First-principles data

Measurements on undoped SnZnO3 (R3c) find a band gap of 3.4 eV. At the hybrid DFT (HSE06) level, Zr substituting for Sn in LN-type SnZnO3 (substituted fraction x = 1/8) shows a computed max. energy gap near EF of 3.478 eV and a computed ε(lowest unoccupied) − ε(highest occupied) of 3.478 eV.